formula & case & functional & Voronoi atomic spin population ρ [electrons] \\
\hline
monoclinic HfO$_2$ & substitutional Tc on the Hf site, charge -1, spin 1, about C1 symmetry, nucleus: Tc with 6 O at 2.00 to 2.23 Å, part of the defect and with the most spin & DD-PBE0 on HSE06 geometries & 1.690 \\